DFT results

Compound; Space group; Theory; Result
potassium plumbite; P-1, No. 2; strained cells' levels (r²SCAN, without spin-orbit coupling); hole deformation potential 1.4 eV
CeThSi4; P6/mmm, No. 191; GGA-PBEsol; electrical resistivity of a square nanowire 8 nm wide at 300 K 24.8 uOhm cm
MgHfZr; P4/nmm, No. 129; r²SCAN; "crystal density 7.20 g/cm³; energy of cohesion 4.59 eV atom⁻¹; total density of states (TDOS) at EF 0.889 per eV per atom"
Li7Lu2Ir3; P4/mmm; r²SCAN; "integrated solar absorptance A_sol of an optically flat surface 32 %; −Re(ε)/Im(ε) at a wavelength of 633 nm 1.03; optical reflectivity at a wavelength of 633 nm 68 %; daylight transmittance at a film thickness of 10 nm 44 %; difference in %R between polarizations (λ = 633 nm) 2 points; intermediate principal plasma energy normalized to the largest 1"
InSbO4; Cmmm; a calculation of effective masses (r²SCAN on HSE06's structure, without spin-orbit coupling); "smallest principal effective mass of holes 1.24 m_e; hole effective mass in the heaviest direction 2.29 m_e; energy separation to the next band at the valence band maximum 0.53 eV; r2SCAN minimum direct CB1–CB2 splitting near the CBM 3.90 eV; minimum splitting between the top two valence bands near the VBM 0.42 eV"
ordered Sr0.5Ca0.5Be2Si2; P4/mmm, No. 123; r²SCAN; net magnetization 0.00 μB per atom
K2Sr2Hg; I4/mmm, No. 139; r²SCAN; formation energy from the elements -0.20 eV atom⁻¹
ordered Rb0.5K0.5GeI3; P21, No. 4; r²SCAN; net magnetization 0.00 μB per atom
RbCd2Sb2; P-3m1, No. 164; r²SCAN+rVV10; atomic volume 33.5 A^3/atom
CsAgMoO4; I-4, No. 82; HSE; computed direct band gap 4.03 eV
rubidium hexafluorozirconate; P-3m1, No. 164; r²SCAN+rVV10; computed band gap Eg 7.58 eV
Ti5Rh4Cd7; P4/mmm; r²SCAN; atomic volume 17.7 A^3/atom